Relaxed structures from a DFT study of Rh on Ti's site in TiO2 (P42/mnm)

They can include metastable forms and reference structures, such as a clean host or a free molecule. Learned potentials proposed many of the starting structures, and made any amorphous part.

A periodic cell (O96RhTi47, charge -1), relaxed in HSE06:
144
Lattice="0 9.1924 8.8595 9.1924 0 -8.8595 0 9.1924 -8.8595" pbc="T T T"
O 7.784 7.786 -14.763
Ti 9.14 9.171 -14.827
O 8.302 5.493 -13.293
O 5.493 8.305 -13.291
O 8.3 10.089 -13.281
Ti 9.187 9.257 -11.854
Ti 9.169 4.536 -11.823
O 7.788 7.788 -11.808
Ti 4.573 9.137 -11.824
O 6.001 10.603 -11.811
O 7.785 12.388 -11.813
Ti 6.884 11.418 -10.363
O 8.298 5.491 -10.334
Ti 6.938 6.957 -10.345
O 5.489 8.3 -10.339
O 3.706 10.083 -10.339
O 8.297 10.09 -10.34
O 5.488 12.899 -10.335
O 8.303 14.68 -10.337
O 7.785 3.193 -8.861
Ti 4.621 4.603 -8.85
Ti 9.166 4.636 -8.867
O 5.999 6.003 -8.856
O 3.189 7.789 -8.861
O 7.786 7.789 -8.864
Ti 4.579 9.231 -8.874
O 5.997 10.594 -8.865
O 7.791 12.388 -8.857
Ti 4.645 13.751 -8.859
Ti 9.132 13.773 -8.862
O 6.001 15.195 -8.857
Ti 6.927 2.339 -7.406
O 5.485 3.709 -7.386
O 3.706 5.488 -7.382
O 8.3 5.49 -7.388
Ti 2.319 6.943 -7.406
Ti 6.848 6.88 -7.385
O 5.49 8.299 -7.384
O 3.704 10.081 -7.383
O 8.296 10.088 -7.388
Ti 2.233 11.45 -7.373
Ti 6.973 11.456 -7.379
O 5.486 12.895 -7.387
O 8.302 14.678 -7.382
Ti 6.843 16.07 -7.395
O 8.267 0.933 -7.32
O 0.928 8.273 -7.316
O 5.988 1.413 -5.899
O 3.19 3.194 -5.909
O 7.779 3.208 -5.9
Ti 4.525 4.576 -5.902
O 1.41 5.991 -5.898
O 6.004 6.005 -5.909
O 3.204 7.784 -5.898
O 7.789 7.785 -5.91
Ti 9.168 9.132 -5.865
Ti 4.629 9.204 -5.916
O 1.408 10.602 -5.906
O 5.999 10.594 -5.911
O 3.195 12.384 -5.902
O 7.782 12.376 -5.911
Ti 4.569 13.715 -5.898
O 6.005 15.195 -5.901
Ti 6.931 11.495 -4.451
Ti 6.904 16.054 -4.451
Ti 2.308 2.265 -4.398
Ti 6.876 2.371 -4.427
O 5.49 3.704 -4.434
O 3.704 5.489 -4.431
O 8.301 5.492 -4.428
Ti 6.904 6.837 -4.429
Ti 2.283 6.961 -4.425
O 0.898 8.298 -4.42
O 5.491 8.303 -4.428
O 3.701 10.084 -4.434
O 8.296 10.087 -4.444
Ti 2.325 11.453 -4.409
O 0.89 12.894 -4.433
O 5.488 12.896 -4.433
O 3.705 14.68 -4.431
O 3.191 3.192 -2.962
O 1.407 6.005 -2.95
O 5.999 5.999 -2.965
O 3.192 7.789 -2.953
O 7.785 7.783 -2.954
Ti 4.624 9.163 -2.96
O 1.407 10.597 -2.956
O 5.985 10.603 -2.961
O 3.19 12.38 -2.953
O 7.782 12.396 -2.968
Ti 0.028 13.77 -2.956
Ti 4.623 13.842 -2.953
O 1.411 15.177 -2.961
O 6.002 15.195 -2.957
O 3.204 16.975 -2.969
Ti 4.589 4.65 -2.936
O 0.889 3.706 -1.484
O 3.704 5.49 -1.481
Ti 2.244 6.859 -1.499
Ti 6.949 6.949 -1.475
O 0.899 8.296 -1.467
O 5.487 8.304 -1.481
O 3.703 10.086 -1.472
O 8.262 10.119 -1.545
Ti 2.346 11.54 -1.458
Ti 6.833 11.451 -1.471
O 0.893 12.896 -1.477
O 5.487 12.901 -1.478
O 3.707 14.682 -1.483
Ti 2.253 16.037 -1.466
O 0.925 17.457 -1.546
Ti 2.32 2.348 -1.448
Rh 0.001 0.001 -0.002
O 1.421 1.424 -0.005
O 3.191 3.193 -0.005
O 1.405 5.994 -0.005
O 3.199 7.788 0.005
O 7.772 7.773 0
Ti 0.062 9.158 0.008
Ti 4.533 9.183 -0.005
O 1.405 10.599 0.003
O 6.004 10.603 -0.001
O 3.191 12.387 -0.006
O 1.407 15.2 -0.001
O 0.887 3.703 1.48
O 3.702 5.49 1.476
Ti 2.369 6.871 1.481
O 0.893 8.298 1.469
O 5.488 8.303 1.48
O 3.703 10.086 1.474
Ti 2.245 11.466 1.499
O 0.894 12.896 1.476
Ti 0.043 4.605 2.946
O 1.406 5.995 2.949
O 3.189 7.777 2.949
Ti 4.668 9.25 2.946
O 1.408 10.599 2.948
Ti 0.068 13.847 2.946
Ti 2.317 6.919 4.411
O 0.898 8.292 4.416
O 3.701 10.084 4.429
O 0.89 12.895 4.431
O 1.408 10.6 5.898
Ti 0.015 9.22 5.98

A periodic cell (O96RhTi47, net moment 1 μB), relaxed in HSE06:
144
Lattice="0 9.1924 8.8595 9.1924 0 -8.8595 0 9.1924 -8.8595" pbc="T T T"
O 7.782 7.784 -14.766
O 8.291 10.082 -13.284
Ti 6.935 11.435 -13.29
O 7.785 7.787 -11.811
Ti 9.176 9.125 -11.814
Ti 4.619 9.251 -11.827
O 5.999 10.597 -11.818
O 7.788 12.382 -11.812
O 8.303 5.486 -10.334
Ti 6.847 6.849 -10.339
O 5.486 8.302 -10.333
O 3.703 10.091 -10.348
O 8.295 10.083 -10.331
Ti 6.928 11.564 -10.338
O 5.497 12.902 -10.348
O 8.3 14.686 -10.339
O 7.794 3.191 -8.861
O 6.003 6.003 -8.857
O 3.185 7.798 -8.864
O 7.787 7.787 -8.852
Ti 4.628 9.168 -8.866
Ti 9.151 9.206 -8.881
O 5.991 10.603 -8.857
O 7.784 12.388 -8.863
O 8.302 0.888 -7.383
Ti 6.822 2.304 -7.378
O 5.493 3.704 -7.38
O 3.699 5.496 -7.386
O 8.313 5.479 -7.381
Ti 2.265 6.843 -7.383
Ti 6.973 6.866 -7.387
O 0.886 8.301 -7.383
O 5.467 8.321 -7.384
O 3.673 10.111 -7.383
O 8.291 10.088 -7.386
Ti 6.857 11.428 -7.385
Rh 2.304 11.486 -7.384
O 5.483 12.898 -7.383
O 8.294 14.681 -7.383
Ti 6.902 16.092 -7.386
O 6.004 1.408 -5.908
O 3.186 3.192 -5.911
O 7.796 3.189 -5.907
Ti 4.662 4.645 -5.894
Ti 9.164 4.553 -5.873
O 1.406 6.006 -5.908
O 6.001 6.002 -5.914
O 3.187 7.796 -5.906
O 7.783 7.784 -5.911
Ti 4.56 9.132 -5.896
Ti 0.011 9.17 -5.931
O 1.384 10.575 -5.862
O 5.995 10.604 -5.907
O 3.209 12.4 -5.864
O 7.785 12.386 -5.906
Ti 9.13 13.746 -5.912
Ti 4.619 13.774 -5.928
O 6.002 15.196 -5.905
Ti 2.297 11.472 -4.454
O 3.706 0.895 -4.433
Ti 2.319 2.363 -4.422
O 0.892 3.708 -4.434
O 5.49 3.714 -4.434
O 3.705 5.498 -4.435
O 8.306 5.488 -4.435
Ti 2.298 6.863 -4.429
Ti 6.93 6.956 -4.426
O 0.887 8.291 -4.423
O 5.488 8.305 -4.434
O 3.699 10.086 -4.421
O 8.296 10.089 -4.435
Ti 6.9 11.462 -4.425
O 0.891 12.895 -4.425
O 5.492 12.897 -4.423
O 3.704 14.687 -4.424
O 8.296 14.68 -4.43
Ti 2.343 16.04 -4.428
Ti 6.863 16.093 -4.432
O 5.486 17.491 -4.431
O 3.193 3.197 -2.967
Ti 0.022 4.644 -2.967
Ti 4.632 4.587 -2.959
O 1.404 5.999 -2.958
O 6.003 6.006 -2.955
O 3.19 7.789 -2.952
O 7.784 7.788 -2.96
O 5.998 10.598 -2.956
O 7.786 12.382 -2.952
Ti 4.566 13.714 -2.954
O 1.405 15.192 -2.956
O 3.189 16.98 -2.953
Ti 4.61 9.24 -2.94
O 1.403 10.598 -2.943
O 3.192 12.386 -2.945
Ti 0.033 13.836 -2.944
O 6.004 15.199 -2.948
Ti 2.31 2.265 -1.453
O 0.894 3.708 -1.482
O 3.707 5.5 -1.482
Ti 2.365 6.937 -1.473
Ti 6.879 6.871 -1.483
O 0.888 8.298 -1.475
O 5.489 8.305 -1.475
O 3.703 10.086 -1.476
O 8.293 10.087 -1.481
Ti 2.242 11.444 -1.486
Ti 6.949 11.533 -1.475
O 0.89 12.898 -1.473
O 5.488 12.898 -1.474
O 3.703 14.684 -1.471
Ti 2.323 16.158 -1.477
O 0.891 17.49 -1.487
O 1.385 1.387 -0.044
O 3.211 3.212 -0.047
Ti 0.034 4.58 -0.037
Ti 4.562 4.62 0.015
O 1.406 5.995 0.005
O 6.003 6.006 -0.004
O 3.19 7.788 -0.002
O 7.783 7.787 0.001
Ti 4.623 9.194 0.001
Ti 9.143 9.207 0.011
O 1.403 10.598 0
O 5.999 10.599 0.005
O 3.191 12.387 0.008
Ti 0.014 13.785 0.007
Ti 4.547 13.8 -0.02
O 1.4 15.197 0.003
O 0.918 3.676 1.475
O 3.705 5.484 1.476
Ti 2.219 6.886 1.477
O 0.893 8.296 1.479
O 5.486 8.299 1.476
O 3.703 10.086 1.478
Ti 2.334 11.515 1.475
O 0.888 12.899 1.474
Ti 4.547 9.161 2.949
O 1.401 10.598 2.948
O 1.41 5.996 2.951
O 3.192 7.788 2.955
Ti 0.068 9.238 2.962
O 0.89 8.306 4.426
Ti 0.052 9.205 5.9
O 1.403 10.6 5.897
